Task: estimate the HSE06+D3(BJ) result for monoclinic SSe₂TeZr₂ (Cm, monoclinic) (uniaxial [010] strain of -1%).
Answer: near-Fermi-level density of states (DOS, window half-width ≈ 0.2 eV) 0.053 states/eV per atom, strain energy per atom 0.865 meV atom⁻¹ and uniaxial stress σ (positive in tension) -1.071 GPa

Q: What does PET-OMat-S (machine-learned potential) give for tetragonal GeRu₂W (P4/mmm, tetragonal) (remark: without LO-TO splitting)?
A: The maximum zone-center phonon frequency (no LO-TO splitting) is 222 cm^-1.